Calculated properties

| Crystal | Symmetry | Case | Method | Seebeck coefficient at 900 K (doping 1e+18 per cm³) [μV/K] | Seebeck coefficient at 900 K (doping 1e+19 per cm³) [μV/K] | Seebeck coefficient at 900 K (doping 1e+20 per cm³) [μV/K] | Seebeck coefficient at 900 K (doping 1e+21 per cm³) [μV/K] |
|---|---|---|---|---|---|---|---|
| ZnSiAsP | I2_12_12_1, no. 24 | free holes | HSE06 with spin–orbit coupling | 674 | 477 | 287 | 131 |